DFT results

Se_As at the Ga core of the 90° Shockley partial dislocation in GaAs (F-43m, #216) (Burgers vector 1/6⟨112⟩, line along ⟨110⟩, glide plane (111), core structure: glide set, with the double-period reconstruction, one defect per 16.0 Å of line) was studied in r²SCAN (remark: this method missed its lab check in Si; includes the potential of a charged line, which depends on the cell), where its binding energy to the dislocation in charge state +1 (positive = attractive) equals 0.55 eV. Li on Ga's site at the perfect basal screw dislocation in GaN (P63mc) (Burgers vector 1/3⟨11-20⟩, line along ⟨11-20⟩, core structure: shuffle set, in the middle of a six-membered ring, one defect per 12.7 Å of line) was studied in HSE06 on r2SCAN geometries (remark: the same calculation in r2SCAN missed its lab check in Si), where its defect–dislocation interaction energy, attraction counted as positive, Fermi energy 0.16 eV above the valence band edge equals 1.81 eV and its defect–dislocation interaction energy, attraction counted as positive, Fermi energy 2.98 eV above the valence band edge equals 1.01 eV. Within GGA-PBEsol, substitutional W on the Ir site at the 1/2⟨110⟩ 60° dislocation in Ir (Fm-3m, #225) (Burgers vector 1/2⟨110⟩, line along ⟨110⟩, glide plane (111), one defect per 8.1 Å of line) (remark: the same calculation in r2SCAN missed its lab check in other metals) is found to have a dislocation binding energy E_b (E_b > 0 means attraction) of 0.40 eV. Within r2SCAN on PBEsol geometries, sulfur replacing tantalum at the pure edge (1/2)⟨111⟩ dislocation in Ta (Im-3m, #229) (Burgers vector 1/2⟨111⟩, line along ⟨112⟩, glide plane (110), one defect per 8.0 Å of line) (remark: this method missed its lab check) is found to have a dislocation binding energy E_b (E_b > 0 means attraction) of 1.62 eV. Within HSE06 on r2SCAN geometries, substitutional Mg on the Ga site at the P core of the Lomer edge dislocation in GaP (F-43m, #216) (Burgers vector 1/2⟨110⟩, line along ⟨110⟩, glide plane (001), core structure: 5/7 ring, one defect per 15.4 Å of line) (remark: the same calculation in r2SCAN missed its lab check in Si; includes the potential of a charged line, which depends on the cell; the crystal between the cell's cores is strongly sheared) is found to have a defect–dislocation interaction energy, attraction counted as positive, Fermi energy 0.37 eV above the valence band edge of 1.35 eV and a defect–dislocation interaction energy, attraction counted as positive, Fermi energy 1.59 eV above the valence band edge of 1.35 eV. Within r²SCAN, Cu on In's site at the In core of the Lomer edge dislocation in InP (F-43m) (Burgers vector 1/2⟨110⟩, line along ⟨110⟩, glide plane (001), core structure: 5/7 ring, one defect per 16.7 Å of line) (remark: this method missed its lab check in Si; may be much too strong, as the cell's other dislocations add to the shear; includes the potential of a charged line, which depends on the cell; the crystal between the cell's cores is strongly sheared) is found to have a binding energy to the dislocation (positive = attractive) for a mid-gap Fermi level, charge state +1 at the core and -2 in the bulk of 0.88 eV, a binding energy to the dislocation in charge state +1 (positive = attractive) of 1.72 eV, a binding energy to the dislocation in charge state -1 (positive = attractive) of 0.29 eV and a binding energy to the dislocation in charge state -2 (positive = attractive) of 0.00 eV. Within r²SCAN, Mg_Zn substitutional defect at a 30° Shockley partial with Zn core in ZnS (F-43m, #216) (Burgers vector 1/6⟨112⟩, line along ⟨110⟩, glide plane (111), core structure: glide set, unreconstructed, one defect per 15.2 Å of line) (remark: this method missed its lab check in Si) is found to have a defect–dislocation interaction energy, attraction counted as positive, Fermi energy 0.99 eV above the valence band edge of 0.09 eV and a defect–dislocation interaction energy, attraction counted as positive, Fermi energy 1.88 eV above the valence band edge of 0.12 eV. Within r²SCAN, C_Al at an a-type edge threading dislocation in AlN (P6₃mc, #186) (Burgers vector 1/3⟨11-20⟩, line along [0001], glide plane (1-100), core structure: 4 ring, one defect per 10.0 Å of line) (remark: this method missed its lab check in Si; the clean core has a lower form, which was corrected for; the core shifts or is rebuilt, so it depends on the defects' spacing) is found to have a defect–dislocation interaction energy, attraction counted as positive, Fermi energy 0.56 eV above the valence band edge of 5.33 eV and a defect–dislocation interaction energy, attraction counted as positive, Fermi energy 3.09 eV above the valence band edge of 5.51 eV.